DFT results

When interstitial O near the a-Al2O3/a-SiO2 interface (within amorphous Al2O3, 0.9 Å off interface 2, attached to 4 Al in charge state q = +2, to 4 Al in charge state q = -2) is calculated with HSE06 (remark: one site in one model; the defect moves or rebonds away from this site), the net magnetic moment (spin only) in charge state 0 is 0.00 μ_B, the shortest bond length of the O atom, to Al, charge state 0 is 1.725 Å and the IAO charge of the O atom, charge state 0 is -0.91 e.
We ran HSE06 on an O vacancy with added 2 H near the interface of SiO2 on the polar faces of 4H-SiC (2.6 Å into the amorphous SiO2 from interface 1, the Si face (0001) of 4H-SiC against SiO2) (remark: one site in one model; its rebonding leaves an atom further out short of a bond) and found that its net magnetic moment (spin only) in charge state +1 is 1 μ_B and its Hirshfeld spin population of the most spin-polarized atom, Si, charge state +1 is 0.58 μ_B.
We ran HSE06 on interstitial O near the a-Al2O3/a-In3GaZn2O8 interface (1.5 Å inside a-Al2O3 from interface 2, coordinated by 2 O (q = +2) or by 2 Al and 1 Ga (q = -2)) (remark: one site in one model; its depth differs with its charge) and found that its net magnetic moment (spin only) in charge state +1 is 1 μ_B, its O–O bond length, the shortest bond of the O atom, in charge state +1 is 1.301 Å, its IAO charge of the O atom, charge state +1 is -0.19 e and its Hirshfeld spin population of the most spin-polarized atom, O, charge state +1 is 0.50 μ_B.
We ran HSE06 on a single As vacancy near where HfO2 meets the Ga-terminated (001) face of GaAs (1.8 Å deep in GaAs, measured from interface 1 (upper cation-terminated (001) face of GaAs against HfO2), 4 Ga neighbours) (remark: one site in one model) and found that its net magnetic moment (spin only) in charge state +2 is 1 μ_B, its d(Ga–Ga), shortest across the vacancy in the +2 charge state is 4.01 Å and its Hirshfeld spin population of the most spin-polarized atom, Ga, charge state +2 is 0.45 μ_B.
We ran HSE06 on interstitial H near the interface of HfO2 on Ge(001) (7.0 Å into the Ge from interface 1, the upper (001) face of Ge against HfO2, bonded to 2 Ge at charge +1, bonded to 1 Ge at charge -1) (remark: one site in one model) and found that its net magnetic moment (spin only) in charge state -1 is 0.00 μ_B, its shortest bond length of the H atom, to Ge, charge state -1 is 1.660 Å and its IAO charge of the H atom, charge state -1 is -0.18 e.
When interstitial oxygen close to the interface of m-HfO2(001) with amorphous SiO2 (0.1 Å deep in monoclinic HfO2 as measured from interface 1, binding 1 O when charged +2 and 2 Si when charged -2) is calculated with HSE06 (remark: one site in one model; its depth differs with its charge), the net magnetic moment (spin only) in charge state +1 is 1 μ_B, the O–O bond length, the shortest bond of the O atom, in charge state +1 is 1.323 Å, the IAO charge of the O atom, charge state +1 is -0.13 e and the Hirshfeld spin population of the most spin-polarized atom, O, charge state +1 is 0.71 μ_B.
We ran HSE06+D3(BJ) on O_i near the a-Al2O3/1L-MoS2 interface (0.2 Å into the monolayer MoS2 from interface 1, bonded to 1 S at charge 0, bonded to 1 Al + 1 S at charge -2) (remark: one site in one model) and found that its net magnetic moment (spin only) in charge state 0 is 0.00 μ_B, its shortest bond length of the O atom, to S, charge state 0 is 1.469 Å and its IAO charge of the O atom, charge state 0 is -0.82 e.
When an O vacancy with added H near the interface of Al2O3 on GaN(0001) (1.1 Å into the amorphous Al2O3 from interface 2, the N face, (000-1), of GaN against Al2O3) is calculated with HSE06 (remark: one site in one model; the passivant doesn't stay bonded at the defect; its depth differs with its charge), the net magnetic moment (spin only) in charge state +1 is 0.00 μ_B, the shortest bond length of the H atom, to N, charge state +1 is 1.029 Å and the IAO charge of the H atom, charge state +1 is 0.32 e.
We ran HSE06 on Hf on Si's site near the interface of SiO2 on Si(001) (model 3) (1.7 Å into the amorphous SiO2 from interface 2, at a site bonded to 4 O) (remark: one site in one model) and found that its net magnetic moment (spin only) in charge state 0 is 0.00 μ_B, its shortest bond length of the Hf atom, to O, charge state 0 is 1.896 Å and its IAO charge of the Hf atom, charge state 0 is 1.65 e.
When a single N atom on free-standing nanoporous graphene (one hexagon of six C atoms removed, 6 pore-edge atoms substituted by O) (at its landing spot on the sheet) is calculated with HSE06-D3(BJ) on r2SCAN+rVV10 geometries (remark: bonds of the sheet break open), the total m_spin is 1 μ_B.
When an extra Ca atom in hydrogenated amorphous silicon, with 10% H (charge +1, mean over cells' lowest sites) is calculated with r2SCAN (remark: a learned potential made the glass; charge or spin leaves the guest in some cells), the N↑ − N↓ is 1 μ_B.
When Mg on Ga's site with added H near the interface of Si3N4 on the polar faces of Al0.25Ga0.75N (in Al0.25Ga0.75N, 3.1 Å from the metal-polar Al0.25Ga0.75N(0001)/Si3N4 interface (no. 1)) is calculated with HSE06 (remark: one site in one model; its depth differs with its charge), the net magnetic moment (spin only) in charge state 0 is 0.00 μ_B.
We ran HSE06 on N on Si's site near the interface of pseudomorphic Si0.75Ge0.25 on Si(001) (7.2 Å into the Si from interface 1, at a site bonded to 4 Si) (remark: one site in one model) and found that its net magnetic moment (spin only) in charge state -1 is 0.00 μ_B, its shortest bond length of the N atom, to Si, charge state -1 is 1.816 Å and its IAO charge of the N atom, charge state -1 is -0.99 e.
We ran HSE06 on substitutional nitrogen (N_O) near the interface in an amorphous HfO2-on-InGa3Zn2O8 stack, both layers amorphous (interface 1, depth 2.3 Å into a-InGa3Zn2O8, CN(Ga) = 2, CN(In) = 1) (remark: one site in one model) and found that its net magnetic moment (spin only) in charge state +3 is 0.00 μ_B, its shortest bond length of the N atom, to O, charge state +3 is 1.390 Å and its IAO charge of the N atom, charge state +3 is -0.12 e.
When interstitial O near the interface of orthorhombic Hf0.5Zr0.5O2(100) on amorphous SiO2 (0.4 Å into the orthorhombic Hf0.5Zr0.5O2 from interface 1, bonded to 1 Hf + 2 O at charge +2, bonded to 1 Hf + 1 Si + 1 Zr at charge -2) is calculated with HSE06 (remark: one site in one model; the defect moves or rebonds away from this site), the net magnetic moment (spin only) in charge state -1 is 1 μ_B, the shortest bond length of the O atom, to Si, charge state -1 is 1.631 Å, the IAO charge of the O atom, charge state -1 is -0.82 e and the Hirshfeld spin population of the most spin-polarized atom, O, charge state -1 is 0.78 μ_B.